Computed values

With hybrid DFT (HSE06), we obtain for the barium indium germanide Ba3In4Ge2 (C2/m, #12) (remark: doubtful: it includes the strain energy of another functional's geometry) an E_f of -0.52 eV atom⁻¹.